CaNaNb$_3$O$_{18}$W$_3$ in P-3m1, #164 was studied in DFT (r2SCAN), where its E$_{form}$ equals -2.6 eV per atom.